DFT results

CaSnS2 (P4/mmm), +3% biaxial strain in the (001) plane by r2SCAN meta-GGA -> strain normal to the (001) plane -0.871 %